{"formula": "rhombohedral perovskite LaAlO3", "case": "Ta atom occupying a La lattice site, 1 in 8", "xc": "PET-OMat-S (machine-learned potential)", "substitution energy E_sub [eV]": 6.42}
{"formula": "In2GaPAs2", "sg": "#156", "case": "neutral antisite Ga on the In sublattice (site 1 of 4), 48-atom cell, from the pure elements", "xc": "MACE-MPA-0+D3(BJ) (machine-learned potential)", "defect formation energy [eV]": -0.28}
{"formula": "ordered Cd0.2Zn0.8Se0.7S0.1Te0.2", "sg": "#5", "xc": "LDA", "conduction-band effective mass [m_e]": 0.07}
{"formula": "Nb2Mo3", "sg": "#123", "xc": "r2SCAN+SOC", "calculated VBM–CBM gap [eV]": 0.00}
{"formula": "Sr3PtGa3Ge2", "sg": "#189", "xc": "GGA-PBEsol", "remark": "doubtful", "N(E) within ~0.2 eV of EF [states/eV per atom]": 0.365}
{"formula": "NbP2", "sg": "#12", "xc": "GGA-PBEsol", "heat of formation [eV atom⁻¹]": -0.80}
{"formula": "PdAuAgIn", "sg": "#119", "case": "(100) facet, 10.4 Å film", "xc": "HSE", "remark": "doubtful", "N(E) within ~0.2 eV of EF [states/eV per atom]": 0.312}
{"formula": "ordered CdSe0.25Te0.75", "sg": "#6", "case": "neutral antisite Cd on the Te sublattice (site 4 of 6), 32-atom cell", "xc": "r²SCAN", "average nearest-neighbor outward relaxation at the defect site [Å]": -0.096, "largest host-atom relaxation distance [Å]": 1.436}
{"formula": "MoAl12", "sg": "#204", "case": "neutral interstitial Al, 52-atom cell, Mo-rich", "xc": "GGA-PBEsol", "remark": "doubtful", "defect formation energy [eV]": 2.10}
{"formula": "YAgCuIn", "sg": "#216", "xc": "r²SCAN", "N(E) within ~0.2 eV of EF [states/eV per atom]": 0.328, "average Fermi velocity [10⁵ m/s]": 7.407}
{"formula": "Ba3Ag3AuIn2", "sg": "#8", "xc": "r²SCAN", "heat of formation [eV atom⁻¹]": -0.45}
{"formula": "LaAu3As2", "sg": "#2", "case": "(100) facet, 8.4 Å film", "xc": "MS1", "vacuum work function [eV]": 3.64}
{"formula": "MgZr3Pt2PdAl2", "sg": "#38", "case": "(010) facet, 18.6 Å film", "xc": "GGA-PBEsol", "N(E) within ~0.2 eV of EF [states/eV per atom]": 0.701}
{"formula": "In3Ga3As5Sb", "sg": "Pmm2", "case": "Zn substituting for In (next to 4 As), 1 in 6", "xc": "r2SCAN+rVV10", "calculated maximum gap around the Fermi energy [eV]": 0.276, "calculated energy of the lowest unoccupied state relative to the highest occupied state [eV]": 0.000}
{"formula": "Nb8Pb", "sg": "#139", "xc": "r²SCAN", "volume per atom [Å^3/atom]": 18.8}
{"formula": "LiTiIrSi", "sg": "F-43m", "case": "Mg substituting for Li, 1 in 16", "xc": "optB86b-vdW", "remark": "doubtful", "net magnetic moment of the simulation cell (spin only) [Bohr magnetons]": 0.328, "maximum local spin moment [Bohr magnetons]": 0.022}